Simulation summary

Crystal & Space group & Method & Incompressibility [GPa] \\
\hline
Hf$_2$O$_6$Te & P2$_1$ & r2SCAN & 73 \\